orthorhombic ScSnH in Pnma by r2SCAN -> atomic volume 17.1 Å3/atom
sinhalite (MgAlO(BO3)) by r2SCAN -> magnetic moment per atom 0.00 μB per atom
CaTi4Rh5 in P4/mmm, (001) surface by r2SCAN -> surface formation energy 0.83 J/m^2
tetragonal Cd2SnGeP4 in I-4 by Boltzmann equation in r²SCAN+rVV10 -> fraction of the phonon thermal conductivity carried by interband tunneling at 300 K (r2SCAN BTE) 0.41 %, ratio of κL in the most conductive direction to that in the least conductive at 300 K (Boltzmann transport, r²SCAN) 1.11, lattice contribution to the thermal conductivity along the least conducting axis at 300 K, calculated by solving the BTE with the r²SCAN functional 12.38 W/(m·K), average phonon broadening relative to mode frequency at 300 K from the BTE with the r2SCAN functional 0.57 %, κl,avg (300 K, phonon BTE, r2SCAN) 13.29 W/(m·K)